orthorhombic AlPtCa [Pnma]
functional: r²SCAN
calculated band-gap energy: 0.00 eV

triclinic C18H19NO [P-1]
functional: r²SCAN+rVV10
m_e* (7° from [100]): 1.4 mₑ
conduction-band effective mass 14° off the ac-plane normal: 3.7 mₑ
electron effective mass at 8° from the normal to the ab plane: 9.0 mₑ

Sr2Mn2P2N [C2/m]
functional: r²SCAN
remark: metallic, and in good metals electrons carry most of the heat
B/G: 1.45
longitudinal wave velocity: 5.22 km s⁻¹
transverse speed of sound: 3.13 km s⁻¹
average sound speed v_avg: 3.46 km s⁻¹
Debye temp.: 385 K
minimum lattice thermal conductivity: 0.89 W/m-K

monoclinic Sn4Se3S [Pm]
functional: r²SCAN+rVV10
electron effective mass along [010]: 0.18 mₑ
m_e* along a: 0.21 mₑ
effective electron mass in the c direction: 0.54 mₑ

orthorhombic GaCe3S6 [Cmc21]
functional: r²SCAN
shortest Ga–S bond length: 2.28 angstrom
shortest Ce–S bond length: 2.77 angstrom

tetragonal CaTlRbI4 [I4mm]
functional: r²SCAN+rVV10
enthalpy of formation: -1.41 eV atom⁻¹

ScHfPTe [R3m]
functional: r²SCAN
rigidity modulus: 56.5 GPa
Young's modulus: 141 GPa
ν: 0.25
D_calc: 7.44 g cm⁻³
B: 95.0 GPa
universal anisotropy index A^U: 0.30

trigonal Pu3BrCl7 [P3m1]
functional: r²SCAN+rVV10
main component V_zz of the EFG tensor at Br: -2.31 ×10²¹ V/m²
Br-site field-gradient asymmetry parameter: 0.13
Br NQCC (absolute value): 17.3 MHz
highest NQR transition frequency for Br: 8.66 MHz